Simulation summary

With r2SCAN+U, we obtain for monoclinic tungsten dioxide (C2/c) an E_form of -1.82 eV/atom. In experiments on WO2 (P21/c), the formation enthalpy is -589.9 kJ/mol (298 K).
With HSEsol, we obtain for trigonal AlGaOs (P3₁12) a calculated minimum direct band gap of 1.18 eV, a calculated SOC-corrected band gap of 0.81 eV, a D_calc of 11.66 g/cm^3 and an energy relative to competing phases of 18 meV/atom.
With PBEsol, we obtain for orthorhombic B₂S₂V₅ (Cmce) a D_calc of 5.77 g/cm^3, an energy relative to competing phases of 95 meV/atom and a density of states at the Fermi level of 0.60 per eV per atom.
With r2SCAN+rVV10, we obtain for TiGeCl6 (R3) a K_0 of 17 GPa.
With r²SCAN, we obtain for Mg5Hg2Ga (I4/mcm) a volume per atom of 20.6 Å³/atom.
With r²SCAN, we obtain for the (101) surface plane of monoclinic GeIrOsP₃ (Pm) a surface energy σ of 1.85 J m-2.
Calculations on the (101̄1) surface plane of rhombohedral CN₂O₃Si₂ (R32) with r2SCAN+rVV10 (remark: may be polar) yield a surface energy σ of 1.68 J m-2.
With HSE06, we obtain for orthorhombic GaInS₂ (Pnma) a calculated E_gap of 2.42 eV.
Calculations on cubic AuInNb₆ (F4₁32) with r²SCAN yield a K_0 of 177 GPa.
Calculations on monoclinic AlLiS₄Si (Pc) with r2SCAN+rVV10 yield a K_0 of 36 GPa.
With HSE06, we obtain for triclinic K₄S₂SeZn (P1̄) a volume per atom of 29.2 Å³/atom.
Calculations on the (0001) surface plane of rhombohedral Pt₂Te₂Zn (R3̄m) with r2SCAN+rVV10 yield a work function φ of 4.42 eV.
With r2SCAN+rVV10, we obtain for K2Cd3Te4 (Pnma) (temperature: 300) a phonon thermal conductivity κ_ph in the direction where it is highest, from the Boltzmann equation with r2SCAN at room temperature of 0.64 W/mK, an average lattice thermal conductivity κ_L at room temperature without isotope scattering (Boltzmann transport equation, r2SCAN) of 0.53 W/mK, a proportion of heat-carrying phonon scattering due to four-phonon interactions in an r2SCAN BTE calculation at room temperature of 11.3 %, a thermal-conductivity-weighted median phonon mean free path at room temperature from r2SCAN BTE calculations of 17.8 nm, a r2SCAN-BTE κ_l ∥ a at room temperature of 0.40 W/mK and a lattice thermal conductivity along the b axis at room temperature (BTE, r2SCAN) of 0.53 W/mK.
Calculations on monoclinic Bi₃DyO₁₃PbSi₃ (P2₁) with r²SCAN yield an E_form of -2.38 eV/atom.
Calculations on Zr6TiN6H2 (R-3m) with r²SCAN yield a shear modulus of 134 GPa and an elastic modulus of 339 GPa.
With r2SCAN+rVV10, we obtain for tetragonal CuGeMg (P4/nmm) a D_calc of 5.49 g/cm^3, a cohesive energy of 3.53 eV/atom and a density of states at the Fermi level of 0.276 per eV per atom.
Calculations on triclinic As₄Cl₁₄P₂ (P1̄) with rev-vdW-DF2 yield an E_form of -0.71 eV/atom.
Calculations on Cd2GeSiAs2P2 (P1) (start: r²SCAN, carriers: holes) with G0W0 from r2SCAN, with spin-orbit coupling where it matters, at 300 K yield a G0W0 hole density-of-states effective mass of 0.35 m₀.
Calculations on orthorhombic hafnium pentatelluride (Cmcm) (temperature: 300) with Boltzmann equation in r2SCAN+rVV10 yield a mean fractional phonon linewidth ⟨Γ/ω⟩ at room temperature from vdW-corrected r²SCAN of 1.4 % and a fraction of the phonon thermal conductivity carried by interband tunneling at room temperature (r2SCAN BTE) of 3.27 %.
Calculations on pyrite-type ruthenium disulfide (Pa3̄) with r²SCAN yield an E_form of -0.70 eV/atom. In the lab, it shows a formation enthalpy of -47 kcal/mol (298 K).
With the Boltzmann equation for a metal (r2SCAN, scaled by Ziman's formula, with PBEsol's spin-orbit correction), we obtain for hexagonal Co₃Ge₂Sn (P6̄2m) a phonon contribution to the resistivity at 77 K from Ziman's formula with the r2SCAN functional and any spin-orbit coupling (SOC) correction of 1.23 micro-ohm cm.
Calculations on orthorhombic GeS (Pnma) with r2SCAN+rVV10 yield a calculated E_gap of 1.29 eV. In experiments on GeS (Pnma), the band gap is 1.8 eV (orthorhombic).
With r²SCAN, we obtain for orthorhombic AsCu₂NaS₄ (Pmn2₁) a D_calc of 3.62 g/cm^3, an energy relative to competing phases of 38 meV/atom and a cohesive energy of 3.42 eV/atom.
Calculations on tetragonal AgAuBeSiTe₄ (I4̄) (temperature: 300) with Boltzmann equation in PBEsol yield an average phonon thermal conductivity at room temperature from Boltzmann transport with the PBEsol functional of 1.07 W/mK, a phonon thermal conductivity κ_ph in the direction where it is lowest, from the Boltzmann equation with the PBEsol functional at room temperature of 0.81 W/mK, a lattice thermal conductivity anisotropy κ_max/κ_min at room temperature (PBEsol, BTE) of 1.48, a PBEsol-BTE average phonon linewidth normalized by frequency at room temperature of 3.56 % and a fraction of lattice thermal conductivity due to wave-like tunneling at room temperature from the Boltzmann transport equation with PBEsol of 7.71 %.
With r2SCAN+D4, we obtain for trigonal Ge₄Te₅ (P3̄m1) a D_calc of 6.26 g/cm^3, an energy relative to competing phases of 33 meV/atom and a density of states at the Fermi level of 0.58 per eV per atom.
With DD-r2SCANH, we obtain for trigonal F₄InTb (P3m1) (remark: 4f levels left out) a calculated E_gap of 4.66 eV.
Calculations on orthorhombic tantala (Pmmn) with HSE06 yield a net spin moment of 0.00 μB per atom.
Calculations on trigonal As₄Ca₃Cu₂Mg₂ (P3̄m1) with r²SCAN yield a D_calc of 4.23 g/cm^3, an energy relative to competing phases of 10 meV/atom and a cohesive energy of 3.65 eV/atom.
Calculations on orthorhombic In₁₆O₁₇ (Amm2) with AMSET without the carriers' screening of phonons (r2SCAN's bands fitted to HSE06's, with spin-orbit coupling) yield a relative contribution of polar optical phonons to electron scattering in the pure crystal at 900 K of 97 %, an AMSET n-type PF_best/PF_worst at 900 K and the optimal doping for the best axis of 47.2, a maximum n-type power factor along the best axis at 900 K (AMSET) of 2.6 μW/(cm K²), an electrical conductivity at an electron concentration of 10¹⁹ cm⁻³ and 900 K (AMSET) of 21 S/cm and an electron drift mobility μ computed using AMSET at a carrier density of 10¹⁹ cm⁻³ and 900 K of 13 cm²/Vs.
Calculations on Be10O7N2 (R3m) with r²SCAN yield a K_0 of 223 GPa.
Calculations on rhombohedral BeSe₂Zn (R3m) with r2SCAN+rVV10 yield a D_calc of 4.89 g/cm^3, an energy relative to competing phases of 40 meV/atom and a cohesive energy of 3.59 eV/atom.
Calculations on Sn8Te3S12Cl8 (P1) (no spin) with r2SCAN+rVV10 yield an E_form of -0.65 eV/atom.